Calculated properties

aqueous cleavage of the Si-O bond of Si(CH2Cl)(OH)2-OSiH3 (a cluster model of a low-k film or a silane's monolayer) by HF2⁻, 3 further explicit waters, etchant at 1 mol/L, associative path / ωB97M-V/C-PCM//B3LYP-D4 (remark: this method missed its lab check) / ΔG‡(25 °C, largest rise from reactants or any earlier minimum) 54.0 kJ/mol / log10 k (Eyring, per bond, k in s⁻¹, 25 °C, 1 M etchant) 3.3
aqueous cleavage of the Si-Cl bond of Si(OSiH3)(OH)2-Cl (a cluster model of SiO2 with leftover Cl) by water (helped by HF), 3 further explicit waters, etchant at 1 mol/L, associative path / r²SCAN-D4/SMD//B3LYP-D4 (remark: this method missed its lab check) / ΔG‡(25 °C, largest rise from reactants or any earlier minimum) 41.6 kJ/mol / log10 k (Eyring, per bond, k in s⁻¹, 25 °C, 1 M etchant) 5.5
aqueous cleavage of the Si-O bond of Si(OPO(OH)2)(OSiH3)2-OSiH3 (a cluster model of SiO2) by HF with H3O⁺, 3 further explicit waters, etchant at 1 mol/L, its parts already together, associative path / ωB97M-V/C-PCM//B3LYP-D4 (remark: this method missed its lab check) / ΔG‡(25 °C, largest rise from reactants or any earlier minimum) 51.6 kJ/mol / base-10 logarithm of the per-bond Eyring rate in s⁻¹ at 25 °C and a pre-associated etchant concentration of 1 mol L⁻¹ 3.8
aqueous-phase Ga–O bond scission by HF + H3O⁺ in the Ga2O3 model cluster Ga(OH)F(H2O)-OGa(OH)2(H2O), 3 further explicit waters, etchant at 1 mol/L, its parts already together, an alternative to the lowest path found, a path on which the metal first binds the new group / r²SCAN-D4/SMD//B3LYP-D4 (remark: this method missed its lab check; the metal has fewer neighbors than in many solids, so may react far more easily than its film; the metal may hold too few waters; ωB97M-V's barriers on metals are below measured ones; forms with a further bridge, which can be much lower, were left out) / ΔG‡(25 °C, largest rise from reactants or any earlier minimum) 43.2 kJ/mol
bond-breaking attack of two HF on the Si–Si bond of the Si model cluster Si(SiH3)(OH)2-SiH3 in water, 3 further explicit waters, etchant at 1 mol/L, its parts already together, an alternative to the lowest path found, associative path / DLPNO-CCSD(T)/CBS//B3LYP-D4 plus ωB97M-V/SMD solvation (remark: this method missed its lab check) / ΔG‡(25 °C, largest rise from reactants or any earlier minimum) 92.0 kJ/mol
In–O bond breaking mediated by two HF in the In2O3 model compound In(OH)2(H2O)-OIn(OH)2(H2O) in water, 3 further explicit waters, etchant at 1 mol/L, its parts already together, a path on which the metal first binds the new group / r²SCAN-D4/SMD//B3LYP-D4 (remark: this method missed its lab check; the metal has fewer neighbors than in many solids, so may react far more easily than its film; the metal may hold too few waters; ωB97M-V's barriers on metals are below measured ones; forms with a further bridge, which can be much lower, were left out) / ΔG‡(25 °C, largest rise from reactants or any earlier minimum) 37.5 kJ/mol / base-10 logarithm of the per-bond Eyring rate in s⁻¹ at 25 °C and a pre-associated etchant concentration of 1 mol L⁻¹ 6.2
F⁻ attack on a Si(NH2)3-CH2SiH3 cluster representing SiCN with Si–C bond rupture in aqueous medium, 3 further explicit waters, etchant at 1 mol/L, associative path / PBE0-D3(BJ)/SMD//B3LYP-D4 (remark: this method missed its lab check) / ΔG‡(25 °C, largest rise from reactants or any earlier minimum) 146.7 kJ/mol / log10 k (Eyring, per bond, k in s⁻¹, 25 °C, 1 M etchant) -12.9
the aqueous cleavage of the Si-Ge bond of SiH2(GeH3)-GeH3 (a cluster model of SiGe) by F⁻, 3 further explicit waters, etchant at 1 mol/L, an alternative to the lowest path found, associative path / LC-ωPBE-D3(BJ)/SMD//B3LYP-D4 (remark: this method missed its lab check; rough, as a constrained structure stands in for a saddle; ωB97M-V's barriers for Ge and SiGe are far above those from measured etch rates) / ΔG‡(25 °C, largest rise from reactants or any earlier minimum) 102.6 kJ/mol
the aqueous cleavage of the Ge-Si bond of Ge(SiH3)(OH)2-SiH3 (a cluster model of SiGe) by HF2⁻ with NH4⁺, 3 further explicit waters, etchant at 1 mol/L, its parts already together, associative path / r²SCAN-D4/SMD//B3LYP-D4 (remark: this method missed its lab check; ωB97M-V's barriers for Ge and SiGe are far above those from measured etch rates) / ΔG‡(25 °C, largest rise from reactants or any earlier minimum) 127.8 kJ/mol / base-10 logarithm of the per-bond Eyring rate in s⁻¹ at 25 °C and a pre-associated etchant concentration of 1 mol L⁻¹ -9.6
aqueous Si–Si hydrolysis of the silicon model cluster SiH(SiH3)F–SiH3, 3 further explicit waters, in pure water, associative path / ωB97M-V/C-PCM//B3LYP-D4 (remark: this method missed its lab check) / ΔG‡(25 °C, largest rise from reactants or any earlier minimum) 102.5 kJ/mol / log10 of the pseudo-first-order Eyring rate constant per bond in s⁻¹ at 25 °C in pure water -5.2
reaction of H3O⁺(aq) with the AlN model cluster Al(OH)2(H2O)-NHAl(OH)2(H2O) that hydrolyzes the Al–N bond, 3 further explicit waters, etchant at 1 mol/L, hydrolysis / ωB97M-V/SMD//B3LYP-D4 (remark: this method missed its lab check; the metal has fewer neighbors than in many solids, so may react far more easily than its film; the metal may hold too few waters; ωB97M-V's barriers on metals are below measured ones; forms with a further bridge, which can be much lower, were left out) / ΔG‡(25 °C, largest rise from reactants or any earlier minimum) 62.0 kJ/mol / log10 k (Eyring, per bond, k in s⁻¹, 25 °C, 1 M etchant) 1.9
Si–N bond-breaking reaction between H2F3⁻ and a cluster mimicking silicon nitride (Si(NH2)2F-NHSiH3) under aqueous conditions, 3 further explicit waters, etchant at 1 mol/L, associative path / r²SCAN-D4/SMD//B3LYP-D4 (remark: this method missed its lab check; probably overstates the barrier, as another protonated group would leave first; ωB97M-V's Si-N barriers are far below those from measured etch rates) / ΔG‡(25 °C, largest rise from reactants or any earlier minimum) 42.3 kJ/mol / log10 k (Eyring, per bond, k in s⁻¹, 25 °C, 1 M etchant) 5.4
the aqueous cleavage of the Si-N bond of Si(NH2)2(OH)-NHSiH3 (a cluster model of silicon nitride) by acetic acid, 3 further explicit waters, etchant at 1 mol/L, an alternative to the lowest path found, associative path / ωB97M-V/C-PCM//B3LYP-D4 (remark: this method missed its lab check; ωB97M-V's Si-N barriers are far below those from measured etch rates) / ΔG‡(25 °C, largest rise from reactants or any earlier minimum) 61.8 kJ/mol
Si-Si bond cleavage in Si(OH)F2-SiH3 (a cluster model of silicon) by HF in aqueous solution, 3 further explicit waters, etchant at 1 mol/L, an alternative to the lowest path found, associative path / PBE0-D3(BJ)/SMD//B3LYP-D4 (remark: this method missed its lab check) / ΔG‡(25 °C, largest rise from reactants or any earlier minimum) 97.0 kJ/mol
Ge–Si bond cleavage in GeH2(SiH3)-SiH3 (a cluster model of SiGe) by HCl in aqueous solution, 3 further explicit waters, etchant at 1 mol/L, its parts already together, direct path with no adduct / LC-ωPBE-D3(BJ)/SMD//B3LYP-D4 (remark: this method missed its lab check; ωB97M-V's barriers for Ge and SiGe are far above those from measured etch rates) / ΔG‡(25 °C, largest rise from reactants or any earlier minimum) 159.1 kJ/mol / base-10 logarithm of the per-bond Eyring rate in s⁻¹ at 25 °C and a pre-associated etchant concentration of 1 mol L⁻¹ -15.1
the aqueous cleavage of the Si-Cl bond of SiCl2(OH)-Cl by water (helped by HF), 3 further explicit waters, etchant at 1 mol/L, an alternative to the lowest path found, associative path / LC-ωPBE-D3(BJ)/SMD//B3LYP-D4 (remark: this method missed its lab check) / ΔG‡(25 °C, largest rise from reactants or any earlier minimum) 52.6 kJ/mol